Calculated properties

short-circuited TiN(111)/Hf0.5Zr0.5O2(001)/TiN(111) capacitor with a polar Pca2_1 film and Ti-terminated electrodes, 8 cation planes thick, ordered alloy, rock-salt TiN strained to fit the film, abrupt single-domain model, polarization counted from cubic fluorite, polarized from bottom to top, with one added O atom between cation planes 6 and 7 from the bottom, one per 79 Å², neutral cell | PBEsol on r2SCAN+rVV10 geometries (remark: not checked against measurements; the film became distorted at an interface) | energy to add one O relative to O2 at 0 K, uncorrected: -4.35 eV